crystal  space group  case  functional  result
Mg2ScPd2  C2/m  +1.6% uniaxial strain along [001]  DFT-PBEsol  density of states within about 0.2 eV of the Fermi level 0.490 states/eV per atom; energy relative to the unstrained cell 0.286 meV/atom; uniaxial stress, positive in tension -0.328 GPa
trigonal Al2 Mo1 N4 V1  No. 156  -  DFT-r2SCAN  density of states within about 0.2 eV of the Fermi level 0.285 states/eV per atom